First-principles data

- ZnB2SiO6 in R-3: r2SCAN meta-GGA (remark: doubtful) hole mass (harmonic mean over directions) 2.775 m_e
- trigonal Al6 Co1 Ni1 Pt2 in P3m1: HSE06 hybrid DFT formation energy -0.79 eV per atom
- rhombohedral Al2 C3 Ti5 in R-3m: r2SCAN meta-GGA volume 13.2 Å³ per atom
- MnPt2Co in I4/mmm: r2SCAN meta-GGA (remark: not the ground state) theoretical band gap 0.00 eV
- triclinic C15H10O2 in P-1, at 1.5 gigapascals: GW (G0W0@PBEsol) theoretical band gap 3.30 eV
- trigonal ordered Ba1.5Sr0.5PbO3 in P-3m1: DFT (PBEsol) formation energy -2.15 eV per atom
- hexagonal Al3 Cu1 Li1 Ni1 Y3 in P-62c, +1.6% (0001) biaxial strain: DFT-LDA density of states within about 0.4 eV of the Fermi level 0.817 states/eV per atom
- tetragonal Au4 Pd4 Zr1 in I4/mmm: DFT (PBEsol) formation energy -0.41 eV per atom
- orthorhombic Hf5 Ni1 Pt1 Ti1 in Pmm2: HSE06 hybrid DFT theoretical band gap 0.00 eV
- tetragonal Lu1 O4 Sb1 in I41/amd: DD-PBE0 theoretical band gap 4.79 eV
- rhombohedral Ca2 Mg1 O6 Rh1 in R-3, -3.6% equibiaxial strain in (0001), other strain components zero: r2SCAN meta-GGA (remark: not the ground state; doubtful) energy relative to the unstrained cell 39.33 meV/atom
- trigonal Cl1 Eu2 H3 in P-3m1, +1.6% (0001) biaxial strain: HISS volume 16.7 Å³ per atom
- triclinic C4H24Cl2N8NiO8Se4 in P-1, using the C4H24Cl2N8NiO8S4 cell parameters: rVV10 mean distance to the nearest neighbour 1.267 Å, mean distance from the Se site to its 2 nearest neighbours 1.657 Å
- Ga2PAs in Cm: evGW0@r2SCAN theoretical band gap 2.13 eV; vs measured: GaP0.5As0.5 (alloy, F-43m): band gap = 2.05 eV
- trigonal Hf3 S1 Se5 in P31m: DFT-LDA volume 22.8 Å³ per atom
- C22H18B2 in P21/c, at 8 GPa: HSE06+D3 (remark: doubtful) hole mass (harmonic mean over directions) 1.915 m_e